DFT results

When ErCd2Ga2 (space group I4/mmm, no. 139) is calculated with GGA-PBEsol, the mean linear thermal expansion coefficient at 300 K (full QHA, PBEsol) is 19.4 ppm/°C, the PBEsol thermal expansion mode cancellation ratio −α_neg/α_pos at 300 K is 0.0 % and the mismatch between the PBEsol mean linear thermal expansion coefficient at 300 K and 21 × 10⁻⁶ K⁻¹ is 3.7 ppm/°C.
We ran GGA-PBEsol on Y4PtGa12 (space group Im-3m, no. 229) and found that its mean linear thermal expansion coefficient at 300 K (full QHA, PBEsol) is 16.1 ppm/°C, its PBEsol thermal expansion mode cancellation ratio −α_neg/α_pos at 300 K is 0.0 % and its mismatch between the PBEsol mean linear thermal expansion coefficient at 300 K and 21 × 10⁻⁶ K⁻¹ is 6.2 ppm/°C.
We ran GGA-PBEsol on Ca3Pd2Zn4Ga5 (space group Immm) and found that its mean linear thermal expansion coefficient at 300 K (full QHA, PBEsol) is 23.3 ppm/°C, its PBEsol thermal expansion mode cancellation ratio −α_neg/α_pos at 300 K is 0.0 % and its mismatch between the PBEsol mean linear thermal expansion coefficient at 300 K and 21 × 10⁻⁶ K⁻¹ is 1.3 ppm/°C.
We ran PBEsol, fully quasi-harmonic on rock-salt ScBi (space group Fm-3m) and found that its mean linear thermal expansion coefficient at 300 K (full QHA, PBEsol) is 12.6 ppm/°C.
When La3TiSb5 (space group P63/mcm, no. 193) is calculated with GGA-PBEsol, the mean linear thermal expansion coefficient at 300 K (full QHA, PBEsol) is 14.1 ppm/°C, the PBEsol thermal expansion mode cancellation ratio −α_neg/α_pos at 300 K is 0.0 % and the PBEsol-calculated average linear TEC mismatch with a 8 × 10⁻⁶ K⁻¹ target in the range 300–1000 K is 5.4 ppm/°C.
When Yb3Mg (space group Pm-3m, no. 221) is calculated with PBEsol, fully quasi-harmonic, the mean linear thermal expansion coefficient at 300 K (full QHA, PBEsol) is 20.1 ppm/°C.
We ran GGA-PBEsol on ScIr2P2 (space group P-3m1) and found that its mean linear thermal expansion coefficient at 300 K (full QHA, PBEsol) is 8.4 ppm/°C, its PBEsol thermal expansion mode cancellation ratio −α_neg/α_pos at 300 K is 0.0 % and its absolute value of the mean linear thermal expansion coefficient at 300 K (PBEsol) is 8.0 ppm/°C.
We ran GGA-PBEsol on rock-salt zirconium(IV) carbide (space group Fm-3m, no. 225) and found that its mean linear thermal expansion coefficient at 300 K (full QHA, PBEsol) is 5.7 ppm/°C and its PBEsol thermal expansion mode cancellation ratio −α_neg/α_pos at 300 K is 0.0 %. When it is measured, the linear thermal expansion coefficient is 6.7 10⁻⁶/K (fcc).
When Yb2AlGe2 (space group P4/mbm) is calculated with GGA-PBEsol, the mean linear thermal expansion coefficient at 300 K (full QHA, PBEsol) is 16.4 ppm/°C, the PBEsol thermal expansion mode cancellation ratio −α_neg/α_pos at 300 K is 0.0 % and the squared average CLTE at 300 K multiplied by the bulk modulus at 0 K (DFT-PBEsol) is 16.1 J/(m³ K²).
When Sc2AlB6 (space group P6/mmm) is calculated with GGA-PBEsol, the mean linear thermal expansion coefficient at 300 K (full QHA, PBEsol) is 7.0 ppm/°C, the PBEsol thermal expansion mode cancellation ratio −α_neg/α_pos at 300 K is 0.0 % and the PBEsol-calculated average linear TEC mismatch with a 8 × 10⁻⁶ K⁻¹ target in the range 300–1000 K is 1.1 ppm/°C.
When AgZnIn4 (space group I422) is calculated with GGA-PBEsol, the mean linear thermal expansion coefficient at 300 K (full QHA, PBEsol) is 33.2 ppm/°C and the PBEsol thermal expansion mode cancellation ratio −α_neg/α_pos at 300 K is 0.0 %.
We ran PBEsol, fully quasi-harmonic on Au4Tl3 (space group R-3m, no. 166) and found that its mean linear thermal expansion coefficient at 300 K (full QHA, PBEsol) is 23.3 ppm/°C.
When Mg3Ru2 (space group P4132, no. 213) is calculated with GGA-PBEsol, the mean linear thermal expansion coefficient at 300 K (full QHA, PBEsol) is 11.4 ppm/°C and the PBEsol thermal expansion mode cancellation ratio −α_neg/α_pos at 300 K is 0.0 %.
When TmZn2 (space group Imma, no. 74) is calculated with GGA-PBEsol, the mean linear thermal expansion coefficient at 300 K (full QHA, PBEsol) is 16.2 ppm/°C and the PBEsol thermal expansion mode cancellation ratio −α_neg/α_pos at 300 K is 0.0 %.
When ScPdSn (space group P-62c) is calculated with GGA-PBEsol, the mean linear thermal expansion coefficient at 300 K (full QHA, PBEsol) is 12.6 ppm/°C and the PBEsol thermal expansion mode cancellation ratio −α_neg/α_pos at 300 K is 0.0 %.
We ran GGA-PBEsol on yttrium platinum antimonide (space group P63mc, no. 186) and found that its mean linear thermal expansion coefficient at 300 K (full QHA, PBEsol) is 11.8 ppm/°C and its absolute ratio of negative- to positive-Grüneisen mode contributions to thermal expansion at 300 K (PBEsol) is 0.0 %.